First-principles data

tetragonal Ba₂FeNbO₆ in P4/mmm, no. 123, (001) plane strained biaxially by +3%, remaining dimensions unchanged; PBEsol (remark: not the ground state); magnetic moment: 0.43 μ_B/atom
tetragonal Ba₂FeSn₂O₇ in P-42₁m, no. 113; PBE+U; magnetic moment: 0.00 μ_B/atom
rhodochrosite (MnCO₃), +4.5% [0001]/[11-20] shear strain; LDA (remark: not the ground state); magnetic moment: 1.00 μ_B/atom
alpha-Fe₂O₃, spins antiparallel between neighbouring (10-10) planes; HSE06; magnetic moment: 0.00 μ_B/atom [measured: Fe2O3 (α (hematite), R-3c): saturation moment per atom = 0.002 μB (in a saturating field, along perpendicular to [111], weak ferromagnetic moment of canted antiferromagnet)]
LuRhCo in Imma, +3% biaxial strain in the (001) plane; PBE; magnetic moment: 0.48 μ_B/atom
tetragonal EuNi₂As₂ in I4/mmm, no. 139, -1.6% biaxial strain parallel to (001); PBE; magnetic moment: 1.36 μ_B/atom
monoclinic V₃Mn₃Sn₂ in Pm, no. 6, -1% uniaxial strain parallel to [010]; LDA; magnetic moment: 0.33 μ_B/atom
tetragonal RuCo₂Pt₃Ni₂ in P4mm, no. 99; RPBE; magnetic moment: 0.53 μ_B/atom